Computed values

ωB97X-D3(BJ) run on the reactant complex of the gas-phase protolysis Ti(CH3)Cl3 + H2O2 → Ti(OOH)Cl3 + CH4, singlet finished: entropy at 298 K and 1 bar relative to the separated reactants = -154.4 J/(mol K), total Hirshfeld charge on the first reactant's atoms = -0.14 e
ωB97X-D3(BJ) run on association complex formed by NbH3Cl2 and BH3 in the gas phase before they exchange ligands to yield NbH4Cl and BH2Cl, multiplicity: singlet finished: entropy at 298 K and 1 bar relative to the separated reactants = -147.0 J/(mol K), Nb-B distance (additional bond between the two reactants) = 2.17 Å, Nb-B Mayer bond order (additional bond between the two reactants) = 0.68, Nb-H distance (additional bond between the two reactants) = 2.01 Å, Nb-H Mayer bond order (additional bond between the two reactants) = 0.25, H-B distance (additional bond between the two reactants) = 1.28 Å
ωB97X-D3(BJ) run on the product complex of the gas-phase protolysis Hf(CH3O)4 + CH3SH → Hf(CH3O)3(CH3S) + CH3OH, singlet finished: entropy at 298 K and 1 bar relative to the separated reactants = -156.9 J/(mol K), total Hirshfeld charge on the first reactant's atoms = 0.05 e
ωB97X-D3(BJ) run on the reactant complex of the gas-phase ligand exchange TiH3I + SiH4 → TiH4 + SiH3I, singlet finished: entropy at 298 K and 1 bar relative to the separated reactants = -132.4 J/(mol K), Ti-Si distance (additional bond between the two reactants) = 2.50 Å, Ti-Si Mayer bond order (additional bond between the two reactants) = 0.57, Ti-H distance (additional bond between the two reactants) = 1.98 Å, Ti-H Mayer bond order (additional bond between the two reactants) = 0.25, H-Si distance (additional bond between the two reactants) = 1.92 Å
ωB97X-D3(BJ) run on association complex formed by Al(C2H5)(CH3)Cl and Zn(C2H5)2 in the gas phase before they exchange ligands to yield Al(C2H5)2Cl and Zn(C2H5)(CH3), multiplicity: singlet finished: entropy at 298 K and 1 bar relative to the separated reactants = -194.0 J/(mol K), Cl-Zn distance (additional bond between the two reactants) = 2.34 Å, Cl-Zn Mayer bond order (additional bond between the two reactants) = 0.60, total Hirshfeld charge on the first reactant's atoms = -0.16 e
ωB97X-D3(BJ) run on intermediate in the gas-phase ligand-exchange reaction Rh(CH3)3F3 + Al(CH3)3 → Rh(CH3)4F2 + Al(CH3)2F, doublet, whose only reacting bonds are the old Rh-F and the new Al-F (remark: a species has a lower, rearranged form) finished: entropy at 298 K and 1 bar relative to the separated reactants = -147.3 J/(mol K)
ωB97X-D3(BJ) run on the reactant complex of the gas-phase abstraction Pt(CH3)3Cp + H → Pt(CH2)(CH3)2Cp + H2, doublet finished: entropy at 298 K and 1 bar relative to the separated reactants = -55.4 J/(mol K)
ωB97X-D3(BJ) run on the reactant complex of the gas-phase abstraction IrH(CO)4 + O → Ir(CO)4 + OH, triplet finished: entropy at 298 K and 1 bar relative to the separated reactants = -100.0 J/(mol K), Ir-O distance (additional bond between the two reactants) = 2.57 Å, Ir-O Mayer bond order (additional bond between the two reactants) = 0.28, total Hirshfeld charge on the first reactant's atoms = 0.24 e, net spin population on the first reactant's atoms = 0.42
ωB97X-D3(BJ) run on the product complex of the gas-phase ligand exchange Zr(CH3)2F2 + Al(CH3)3 → Zr(CH3)3F + Al(CH3)2F, singlet finished: entropy at 298 K and 1 bar relative to the separated reactants = -177.1 J/(mol K), F-Al distance (additional bond between the two reactants) = 1.81 Å, F-Al Mayer bond order (additional bond between the two reactants) = 0.59, total Hirshfeld charge on the first reactant's atoms = 0.03 e
ωB97X-D3(BJ) run on pre-reactive complex for the protonolysis reaction Ga(C2H5)F2 + HF → GaF3 + C2H6 in the gas phase, multiplicity: singlet finished: entropy at 298 K and 1 bar relative to the separated reactants = -128.1 J/(mol K), total Hirshfeld charge on the first reactant's atoms = -0.07 e
ωB97X-D3(BJ) run on intermediate of the gas-phase ligand exchange Ru(CH2CHCH2)2(cod) + BH3 → RuH(CH2CHCH2)(cod) + BH2CH2CHCH2, singlet, with both the old and the new bonds; cod: 1,5-cyclooctadiene finished: entropy at 298 K and 1 bar relative to the separated reactants = -141.4 J/(mol K), Ru-B distance (additional bond between the two reactants) = 2.78 Å, Ru-B Mayer bond order (additional bond between the two reactants) = 0.13, total Hirshfeld charge on the first reactant's atoms = 0.29 e
ωB97X-D3(BJ) run on an intermediate of the gas-phase reaction CoCp(CO)2 + Si(OCH3)(OSiH3)3 → Co(CH3O)(CO)2 + Si(OSiH3)3(cyclo[CHCHCHCHCH]), singlet, with both the old and the new bonds; second reactant: a molecular model of a methoxy group; surface modeled: silica finished: entropy at 298 K and 1 bar relative to the separated reactants = -264.8 J/(mol K), total Hirshfeld charge on the first reactant's atoms = 0.39 e